Simulation summary

We ran rev-vdW-DF2 on adsorbed Ni(PF₃)₄ on NiSi(111) (mixed Ni/Si termination, 13.0 Si/nm² preadsorbed) (slab area 1.54 × 10⁻¹⁴ cm² per cell) (remark: the search may have missed a lower arrangement of the layer) and found that its nickel–phosphorus bond length in the adsorbate is 2.10 angstrom and its fluorine–phosphorus bond length in the adsorbate is 1.58 angstrom.

We ran optB88-vdW//r2SCAN+rVV10 on the reaction [O]* + Mo(CO)6 → [O]Mo(CO)5* + CO at a full inhibitor layer of butanoic acid (bound by nPrCOOH → C4H7O* + O* + ½ H2; 3.9 per nm²) on bare (110) face of molybdenum (1.54 nm² of surface per supercell) (remark: not checked against measurements; an unconfirmed saddle) and found that its E_TS − E(separated reactants) is 1.34 eV and its ΔE‡ (from the adsorbed state) is 1.96 eV.

We ran r2SCAN + spin-orbit coupling + Boltzmann transport with a constant mean free path on tetragonal LaRu₂Si₂ (space group I4/mmm, no. 139) (r2SCAN lattice parameters and atomic positions) (remark: the same calculation in r2SCAN missed its lab check; so anisotropic that a polycrystal's value can lie far from the mean) and found that its apparent carrier density 1/(e·abs(⟨R_H⟩)) at 295 K is 2.13 ×10²² cm⁻³ and its ratio of Hall mobility to mean free path (in nm) at 295 K is 1.72 cm²/Vs.

We ran HSE06 on r2SCAN geometries on P solute atom at an Sb lattice site, coherent TB on (111), in cubic gallium antimonide (GaSb) (space group F4̄3m, no. 216) (ortho-twin, in the 0 charge state) (remark: not checked against measurements) and found that its E_seg at the site nearest the fault plane, negative for binding is 0.018 eV and its segregation energy at the lowest-energy site near the fault (negative = bound) is 0.001 eV.